Computed values

r²SCAN gives monoclinic NiWO4 (remark: not the ground state) a calculated Eg of 1.71 eV. As measured, NiWO4 (P2/c) has a band gap of 2.97 eV (wolframite).

AM05 gives ScAuGa (P-6m2) an average volume per atom of 18.0 Å^3/atom.

AM05 gives FeCo7 (P-6m2) a magnetization M of 1.65 μ_B/atom.

DFT-LDA predicts that NaAuTe (P63/mmc) has a bulk modulus K of 43 GPa.

GGA-PBEsol gives Hf5SnN8 (F-43m) a bulk modulus K of 218 GPa.

PET-OMat-S (machine-learned potential) gives CrRh2S4 (Fd-3m) an average volume per atom of 17.9 Å^3/atom.

r²SCAN gives Co4RhAl5 (P4/mmm) a ρ_calc of 6.748 g/cm3, an average nearest-neighbor distance of 2.463 Å, a unit-cell parameter a of 2.859 Å, a unit cell dimension c of 14.26 Å and an average distance from the Rh site to its 12 nearest neighbors of 2.651 Å.

GFN1-xTB (tight binding) predicts that 4H-SiC has a Voigt–Reuss–Hill shear modulus of 135.0 GPa, an aggregate Young's modulus Y (VRH) of 331.8 GPa, an elastic tensor component C11 of 398.6 GPa, an elastic tensor component C12 of 124.5 GPa, an elastic tensor component C13 of 83.30 GPa and an elastic tensor component C33 of 454.7 GPa. Experiment gives it a Young's modulus of 480 GPa (4H, single crystal, 298 K, p-type layer, doubly-clamped beams, resonant beam frequency), a C11 of 502 GPa (hexagonal (4H, 6H), single crystal, one value given for both 4H and 6H), a C12 of 95 GPa (hexagonal (4H, 6H), single crystal, one value given for both 4H and 6H), a C13 of 56 GPa (hexagonal (4H, 6H), single crystal, one value given for both 4H and 6H) and a C33 of 553 GPa (4H, 300 K). Experiment gives SiC (α, P63mc) a shear modulus of 200 GPa.

rev-vdW-DF2 gives MnRhCl6 (C2) (up-up-down spin configuration) a magnetization M of 0.17 μ_B/atom.

BEEF-vdW gives TaFe2B4 (Immm) a magnetization M of 0.28 μ_B/atom.

r²SCAN gives Ru4Ag2CuNi5 (Cm) (Cm atomic arrangement with 33% mixed pairs) a ρ_calc of 10.29 g/cm3, an average nearest-neighbor distance of 2.563 Å, a unit-cell parameter a of 5.289 Å, a unit cell dimension b of 8.608 Å, a unit cell dimension c of 7.053 Å and a ∠(a, c) of the conventional cell of 100.8 °.

DFT-LDA gives B7N3P3As (Imm2) (uniaxially strained by +0.8% along [001]) a calculated Eg of 0.42 eV.